DFT results

Task: estimate the optB88-vdW//r2SCAN+rVV10 result for the reaction Mo(cht)(CO)3 → Mo(cht)(CO)2* + CO* (Mo(cht)(CO)3 = tricarbonyl(cycloheptatriene)molybdenum) at a full inhibitor layer of pyridine (bound by pyridine → C5H4N* + ½ H2; 4.6 per nm²), less one molecule per cell, on Mo(110) (clean surface) (1.54 nm² surface unit cell) (remark: not checked against measurements; from a constrained structure, not a true saddle; the inhibitors move aside, over an unknown barrier; the top may be a constrained point on the way into the layer).
Answer: transition-state energy (relative to the separated reactants) 0.75 eV and shift of the transition-state energy by the inhibitor (inhibited less uninhibited surface, each at its best site) 5.39 eV

Q: What does rev-vdW-DF2 give for the H adatom on the Si-terminated IrSi(011) surface (axes b < a < c, 1.3 H atoms/nm², most stable site)?
A: The vibrational frequency of H in the fixed host (lowest of three modes) is 469 cm⁻¹, the vibrational frequency of H in the fixed host (middle of three modes) is 477 cm⁻¹ and the vibrational frequency of H in the fixed host (highest of three modes) is 2096 cm⁻¹.